tungsten carbide W4C3 (I4/mmm, tetragonal), neutral tungsten monovacancy (V_W) (4-fold site), in the carbon-rich limit, using a cell of 35 atoms / BLYP (remark: doubtful: it includes the strain energy of another functional's geometry) / defect formation energy 0.39 eV
AuGa5Te8 (P-42m), neutral Li interstitial, 28-atom cell, from the pure elements / PET-OMat-S+D3(BJ) (machine-learned potential) / defect formation energy -1.10 eV
titanium aluminum nitride Ti5Al2N3 (R-3m, rhombohedral), neutral aluminum antisite on the titanium site (Al_Ti) (site 2 of 3), 40-atom cell, μ_i = μ_i(pure element) / r2SCAN+rVV10 / defect formation energy 2.07 eV
Cd7S6Se (R3m, rhombohedral), neutral sulfur monovacancy (V_S) (site 4 of 6), 42-atom cell, μ_i = μ_i(pure element) / PET-MAD-S 1.6+D3(BJ) (machine-learned potential) / defect formation energy 3.14 eV
scandium tin oxide ScSnO2 (R-3m, rhombohedral), neutral scandium monovacancy (V_Sc), 28-atom cell, μ_i = μ_i(pure element) / r2SCAN / defect formation energy 8.61 eV
magnesium cadmium zinc oxide Mg2CdZn5O8 (R3m, rhombohedral), neutral oxygen monovacancy (V_O) (site 8 of 8), 48-atom cell, μ_i = μ_i(pure element) / r2SCAN+rVV10 / defect formation energy 2.12 eV
Nb14VSn (P4/mmm), neutral Nb vacancy (site 1 of 5), 32-atom cell, from the pure elements / HSE06 (remark: doubtful: it includes the strain energy of another functional's geometry) / defect formation energy 2.55 eV
chromium iron gallium carbide CrFe2GaC (P4/mmm, tetragonal), neutral iron antisite on the chromium site (Fe_Cr), 30-atom cell, μ_i = μ_i(pure element) / HSE06 (remark: doubtful: it includes the strain energy of another functional's geometry) / defect formation energy 0.22 eV
strontium iron niobium oxide Sr2FeNbO6 (P2_1/c, monoclinic), neutral niobium monovacancy (V_Nb), 40-atom cell, μ_i = μ_i(pure element) / PBEsol (remark: not the ground state) / defect formation energy 8.21 eV
TiTaIr2 intermetallic (P4/mmm, tetragonal), neutral titanium monovacancy (V_Ti), 32-atom cell, μ_i = μ_i(pure element) / r2SCAN / defect formation energy 2.41 eV
lanthanum iron iridium germanide La2FeIr4Ge3 (P-4m2, tetragonal), neutral germanium antisite on the iridium site (Ge_Ir) (site 2 of 3), 30-atom cell, μ_i = μ_i(pure element) / r2SCAN (remark: not the ground state) / defect formation energy 1.76 eV
YScCSe (R3m, rhombohedral), neutral xenon interstitial defect (Xe_i), 64-atom cell, μ_i = μ_i(pure element) / SOGGA (remark: doubtful: it includes the strain energy of another functional's geometry) / defect formation energy 6.74 eV